Simulation summary

We ran r2SCAN on Sc₅AsS₄ [Immm, No. 71] and found that its elastic tensor component C44 is 41.3 GPa, its elastic tensor component C55 is 102 GPa and its elastic tensor component C66 is 41.2 GPa.
We ran r²SCAN+rVV10 on C₂₈H₁₂F₄N₄O₂S₂ [P1̄, No. 2] and found that its elastic tensor component C45 is 2.5 GPa, its elastic tensor component C46 is 0.5 GPa and its elastic tensor component C56 is 1.4 GPa.
When FeK₃Se₃ [P2₁/c, No. 14] is calculated with r²SCAN+rVV10, the elastic tensor component C44 is 8.5 GPa, the elastic tensor component C55 is 10.5 GPa, the elastic tensor component C66 is 8.2 GPa, the elastic tensor component C15 is 4.2 GPa, the elastic tensor component C25 is -0.5 GPa and the elastic tensor component C35 is 3.4 GPa.
We ran r2SCAN on PdY₃Si₃ [C2/m, No. 12] and found that its elastic tensor component C46 is 5.1 GPa.
When RbVP2O7 [P21/c] is calculated with r²SCAN+U, the elastic tensor component C11 is 91.6 GPa, the elastic tensor component C12 is 37.1 GPa, the elastic tensor component C13 is 30.3 GPa, the elastic tensor component C22 is 118 GPa, the elastic tensor component C23 is 28.3 GPa and the elastic tensor component C33 is 153 GPa.
When MnMo₃B₄ [Pmm2, No. 25] is calculated with r2SCAN, the elastic tensor component C44 is 210 GPa, the elastic tensor component C55 is 200 GPa and the elastic tensor component C66 is 242 GPa.
When C₁₆H₁₀O₂S [P1̄, No. 2] is calculated with r²SCAN+rVV10, the elastic tensor component C44 is 4.8 GPa, the elastic tensor component C55 is 11.3 GPa, the elastic tensor component C66 is 5.3 GPa, the elastic tensor component C14 is -0.3 GPa, the elastic tensor component C15 is -5.2 GPa and the elastic tensor component C16 is -1.2 GPa.
When PtRhBa₂ [R3m, No. 160] is calculated with r²SCAN+rVV10, the elastic tensor component C11 is 88.6 GPa, the elastic tensor component C12 is 47.8 GPa, the elastic tensor component C13 is 3.1 GPa, the elastic tensor component C33 is 20.3 GPa, the elastic tensor component C44 is 0.1 GPa and the elastic tensor component C14 is 0.5 GPa.